DFT results

Calculations on the $\mathrm{v_{F}}$ (q = 0) defect in CsNaHgF$_{6}$ in #149 (27-atom simulation cell) with DFT (PBEsol) yield a mean outward shift of the defect site's first shell of neighbours of 0.383 Å and a largest shift of a host atom of 1.075 Å.
Calculations on Ag$_{2}$CdGeTe$_{2}$S$_{2}$ in #5 with r2SCAN meta-GGA yield a formation energy of -0.30 eV/atom.
Calculations on the $\mathrm{P_{S}}$ defect (site 1 of 2) in ordered ScSe$_{0.25}$S$_{0.75}$ in #65 (1 in every 12 substituted) with SOGGA (remark: doubtful: it includes the strain energy of another functional's geometry) yield a substitution energy of 0.57 eV.
Calculations on the $\mathrm{Ta_{Cd}}$ defect in cadmium oxide in #225 (1 in every 16 substituted) with optB86b-vdW yield a density of states within about 0.4 eV of the Fermi level of 0.094 states/eV per atom.